{"compound": "pristine amorphous InGaZnO4", "system": "band of the antisymmetric C-H stretch of CH3 bonded to Al (2 modes per cell) at the reacting site after the step AlMe2* → AlMe* + Me* (earlier: AlMe3 monomer dissociates at its bond to Me), slab model with a cell area of 1.2 nm²", "method": "PBEsol", "remark": "not checked against measurements; one small patch, and a learned potential made the glass; the product may have lower forms", "IR intensity per cell with the field normal to the surface [km/mol]": 0.5}
{"compound": "α-cristobalite SiO2(101) with 4.9 single silanols per nm²", "system": "band of the Si-O stretch of OH bonded to Si (mixed with the bend of OH bonded to Si; motion of the slab's own bonds; 6 modes per cell) at the reacting site before the step O-H* + SiMe3(NMe2) → O-SiMe3* + HNMe2, 1.6 nm² cell", "method": "PBEsol", "remark": "not checked against measurements; rough, from few k-points", "sum of the two in-plane components of the infrared intensity per cell [km/mol]": 790}
{"compound": "β-Si3N4(0001) with NH2 and NH coverages of 6.0 and 6.0 nm⁻²", "system": "band of the antisymmetric C-H stretch of CH3 bonded to C (2 modes per cell) at the reacting site after the step N-H* + Si(nPr)(OMe)3 → N-Si(nPr)(OMe)2* + MeOH, slab model with a cell area of 1.5 nm²", "method": "r²SCAN+rVV10", "remark": "not checked against measurements; the product may have lower forms", "IR intensity per cell with the field normal to the surface [km/mol]": 34}
{"compound": "otherwise unpassivated Si(001)-2×1 surface", "system": "band of the bend of SiH bonded to two Si and Sn (the lower in wavenumber of 2 such; one mode per cell) at the reacting site before the step H* + H* → H2(g) (at the two atoms of one dimer (Si-H and Sn-H)), slab model with a cell area of 2.4 nm²", "method": "r²SCAN+rVV10", "remark": "not checked against measurements", "IR intensity per cell with the field normal to the surface [km/mol]": 0.1}
{"compound": "clean Ge(001)-2×1", "system": "band of the Ge-Si stretch of SiH bonded to two Cl and Ge (one mode per cell) at the reacting site after the step SiH2Cl2(g) → SiHCl2* + H* (at the two atoms of one dimer (bare Ge and bare Ge)), 2.6 nm² cell", "method": "PBEsol", "remark": "not checked against measurements; the product may have lower forms; rough, from few k-points", "sum of the two in-plane components of the infrared intensity per cell [km/mol]": 0.9}
{"compound": "clean (0001) surface of ruthenium", "system": "band of the W-Cl stretch of Cl bonded to Ru and W (one mode per cell) at the reacting site after the step WCl4* → WCl3* + Cl* (earlier: WCl5 dissociates at its bond to Cl), slab model with a cell area of 1.0 nm²", "method": "PBEsol", "remark": "not checked against measurements; the product may have lower forms", "IR intensity per cell with the field normal to the surface [km/mol]": 1.3}
{"compound": "OH-terminated α-Al2O3(0001) with 15.3 bridging OH nm⁻²", "system": "band of the O-H stretch of OH bonded to two Al (the higher in wavenumber of 2 such; 3 modes per cell) at the reacting site before the step O-H* + Si(nPr)Cl3 → O-Si(nPr)Cl2* + HCl, slab model with a cell area of 1.4 nm²", "method": "PBEsol", "remark": "not checked against measurements", "IR intensity per cell with the field normal to the surface [km/mol]": 34}
{"compound": "clean (111) surface of copper", "system": "band of the bend of CH bonded to two C and Cu (mixed with the bend of CH bonded to two C and Ru; the 6th highest in wavenumber of 8 such; one mode per cell) at the reacting site after the step RuCp2 → Ru(C5H5)* + C5H5*, slab model with a cell area of 0.9 nm²", "method": "PBEsol", "remark": "not checked against measurements; the product may have lower forms", "IR intensity per cell with the field normal to the surface [km/mol]": 0.1}
{"compound": "Mo(110), with half a layer of O in threefold hollows (2×1)", "system": "band of the O-H stretch of OH bonded to three Mo (one mode per cell) at the reacting site after the step H2O → OH* + H* (H2O dissociates at a bond to H), 1.1 nm² cell", "method": "r²SCAN+rVV10", "remark": "not checked against measurements; the product may have lower forms", "IR intensity per cell with the field normal to the surface [km/mol]": 42}
{"compound": "clean (111) surface of iridium", "system": "band of the bend of SiH bonded to Cl and two Ir (the higher in wavenumber of 2 such; one mode per cell) at the reacting site before the step SiH2Cl* → SiH2* + Cl* (earlier: SiH2Cl2 dissociates at its bond to Cl), slab model with a cell area of 1.0 nm²", "method": "PBEsol", "remark": "not checked against measurements; one H had left the Si atom beforehand, which the equation doesn't show", "IR intensity per cell with the field normal to the surface [km/mol]": 7.7}
{"compound": "NH2/H-terminated AlN(10-10) (one NH2 on each surface Al, one H on each surface N)", "system": "band of the bend of NH bonded to three Al (the 4th highest in wavenumber of 4 such; one mode per cell) at the reacting site after the step N-H* + HfCl4 → N-HfCl3* + HCl, slab model with a cell area of 0.9 nm²", "method": "r²SCAN+rVV10", "remark": "not checked against measurements; noisy force constants; the product may have lower forms", "IR intensity per cell with the field normal to the surface [km/mol]": 3.3}